DFT results

In(OH)F(H2O)-NHIn(OH)2(H2O) dissolved in water, before any attack on the bond shown by the dash, its lowest tautomer has a proton moved by ωB97M-V/SMD//B3LYP-D4 => In-N Wiberg bond order (bond to the leaving group) 0.48, intrinsic atomic orbital charge on the central In 1.67 e, intrinsic atomic orbital charge on the leaving N -1.01 e, HOMO energy -10.740 eV, LUMO energy (may be a diffuse state) -0.100 eV